Simulation summary

Task: estimate the DFT-HSE06 result for ordered In₂Si₀.₅Ge₁.₅O₇ [R3̄m, No. 166] (remark: doubtful: it includes the strain energy of another functional's geometry).
Answer: ΔE_mix vs. Fd3̄m In₂Si₂O₇ and Fd3̄m In₂Ge₂O₇ -0.885 meV/atom

Task: estimate the DFT-HSE06 result for ordered In₂Si₁.₅Ge₀.₅O₇ [R3̄m, No. 166] (remark: doubtful: it includes the strain energy of another functional's geometry).
Answer: ΔE_mix vs. Fd3̄m In₂Si₂O₇ and Fd3̄m In₂Ge₂O₇ -2.152 meV/atom